{"compound": "glassy InGaZnO4", "system": "O atom (bonded to 1 In and 2 Ga; to 1 In, 2 Ga and 1 Zn without the defect; 2.72 Å from the defect) at an O vacancy holding one H (charge -1; as H on metal; the missing O was bonded to 1 In, 1 Ga and 1 Zn; nearest metals Zn at 2.0 Å, In at 2.1 Å, Ga at 2.2 Å, Ga at 2.6 Å and Ga at 2.9 Å)", "method": "LAK on r2SCAN geometries", "remark": "such values missed their lab check; a learned potential made the glass; it may ionize in a larger cell; metals trap two of the electrons, and in HSE06 such forms are almost never as stable as charge +1", "quadrupole coupling C_Q of ¹⁷O [MHz]": 4.51}
{"compound": "bare Ru(0001)", "system": "surface Ru atom (bonded to 9 Ru, and to 2 C and Mg of the adsorbate; 0.1 Å above the adsorbate-free surface's top heavy atom; one of 2 alike) beside intact adsorbed MgCp2, coverage 0.99 per nm²", "method": "r2SCAN+rVV10", "remark": "partly dissociated, with a bond stretched by over 18%", "shortest bond length Ru-Ru [Å]": 2.63, "longest bond length Ru-Ru [Å]": 2.78, "shortest bond length Ru-C (to the adsorbate) [Å]": 2.44, "longest bond length Ru-C (to the adsorbate) [Å]": 2.46, "bond length Ru-Mg (to the adsorbate) [Å]": 3.12}